Simulation summary

Ge3N4 (I-43d, cubic), at 6 GPa by SevenNet-0 (machine-learned potential) => average volume per atom 11.2 A^3/atom